DFT results

- Mg2NiGaO6 in R3, -1% biaxial strain in the (0001) plane: MACE-MPA-0 (machine-learned potential) strain energy per atom 1.601 meV/atom, mean in-plane stress σ∥ (positive = tensile) -2.593 GPa
- Pb2Zr3O8 in C2/m, +1.5% biaxial strain in the (010) plane, other dimensions held: PBEsol strain energy per atom 3.489 meV/atom, mean in-plane stress σ∥ (positive = tensile) 2.366 GPa
- gadolinium niobium oxide GdNbO4 in C2/c, no. 15, +1% uniaxial strain parallel to [010]: PET-OMat-S (machine-learned potential) strain energy per atom 0.676 meV/atom, axial stress under uniaxial loading (tensile positive) 1.561 GPa
- hafnium titanium chromium nitride HfTi2Cr2N5 in R3m, no. 160, +2.4% biaxial (0001) strain at constant perpendicular cell length: PET-OMat-S (machine-learned potential) strain energy per atom 18.52 meV/atom, mean in-plane stress σ∥ (positive = tensile) 11.98 GPa
- VFe2C in Pna21, -2.25% uniaxial strain along [100], other dimensions held: SevenNet-0 (machine-learned potential) strain energy per atom 4.753 meV/atom, axial stress under uniaxial loading (tensile positive) -6.856 GPa
- In2Ga3P4As in Cm, +1% uniaxial strain along [100]: PBEsol strain energy per atom 0.817 meV/atom, axial stress under uniaxial loading (tensile positive) 1.225 GPa
- Ga5P2AsSb2 in I-4m2, -2% biaxial strain in the (001) plane: PBEsol strain energy per atom 7.039 meV/atom, mean in-plane stress σ∥ (positive = tensile) -2.334 GPa
- α2-Ti3Al, -1.2% biaxial strain parallel to (10-10): SevenNet-0 (machine-learned potential) strain energy per atom 1.290 meV/atom, mean in-plane stress σ∥ (positive = tensile) -1.050 GPa